DFT results

When Al4In2PSb5 (space group Cm, #8) (-1.2% equibiaxial strain in (001)) is calculated with DFT-HSE06, the a-axis lattice constant is 22.40 angstrom, the cell parameter along the b axis is 4.322 angstrom, the c-axis lattice parameter is 7.618 angstrom, the ρ_calc is 4.660 g/cm^3, the average nearest-neighbor distance is 2.586 angstrom and the shortest center-to-vertex distance in the P coordination polyhedron is 2.377 angstrom.
When Ga6AlN3As4 (space group R3m) (on the lattice of Ga6AlN3P4) is calculated with DFT-HSE06, the theoretical energy gap is 0.0 eV.
We ran MGGAC on Al5Fe4Ir (space group P4/mmm, #123) (+1.6% equibiaxial strain in (001)) and found that its DOS within ~0.2 eV of EF is 0.666 states/eV per atom, its spin polarization near EF is -57.62 % and its maximum site-projected spin moment is 2.302 Bohr magnetons.
When HgK2SiTe4 (space group I-42m, #121) (uniaxial ε_[001] = +1.5%, ε⊥ = 0) is calculated with MVS, the theoretical lowest direct bandgap is 1.706 eV.